Calculated properties

formula & system & theory & remark & result \\
\hline
interstitial chlorine in amorphous indium gallium zinc oxide (In:Ga:Zn = 5:1:6) & at a site where it rests at charge -1 as a chloride ion, with Cl bonded to Zn at 2.34 Å, Zn at 2.43 Å, Zn at 2.51 Å, Fermi level at the conduction band minimum, against ½Cl2 & HISS & a learned potential made the glass; not checked against measurements; one site in one model; includes a lasting rearrangement of the glass & charged-state formation energy (q = -1) -1.21 eV \\
interstitial H near the Ge(001)/Al2O3 interface & 4.6 Å into the amorphous Al2O3 from interface 1, the upper (001) face of Ge against Al2O3, bonded to 1 O at charge +1, bonded to 2 Al at charge -1, Fermi level at the VBM of Ge, against H2 molecules & HISS & one site in one model; includes a wider rearrangement of the stack; not checked against measurements & ΔHf (q = +1) -1.45 eV \\